DFT results

Formula & Space group & Method & Average volume per atom [Å^3/atom] \\
\hline
Ga$_3$In$_4$MgSr$_2$ & P$\bar{4}$m2, No. 115 & r2SCAN meta-GGA & 25.4 \\
Mg3RhAg2In3 & P-62m & r2SCAN meta-GGA & 19.4 \\
ScV2Pt9 & P4/mmm & r2SCAN meta-GGA & 15.1 \\
Hf$_3$MgRh$_4$ & R$\bar{3}$m, No. 166 & r2SCAN meta-GGA & 16.7 \\
CoRuAlSi & Pmmm & r2SCAN meta-GGA & 11.8 \\
Pd$_6$Sb$_2$Sc & C2/m, No. 12 & r2SCAN meta-GGA & 16.8 \\
Li4RuTcO6 & C2 & r2SCAN meta-GGA & 8.8 \\
Ni$_2$Sc$_2$Zr & P4/mbm, No. 127 & r2SCAN meta-GGA & 18.0 \\